Simulation summary

We ran RPBE on rescaled rev-vdW-DF2 geometries on Cl in place of one Al atom in the top plane of the Al-terminated Al3Ti(110) surface (Cl relaxes off the site) (remark: the same calculation in rev-vdW-DF2 missed its lab check on pure metals) and found that its substitutional formation energy E_f (μ_Cl from gaseous HCl minus 1/2 H₂, μ_Al from bulk solid Al) is -0.13 eV and its seg. energy (ref. like site at depth 5.4 Å, negative favors this site) is -2.95 eV.